tetragonal ordered SrS0.2Se0.8 in I4/mmm, tetragonal
functional: MACE-MPA-0 (machine-learned potential)
mean atomic volume: 30.6 A^3/atom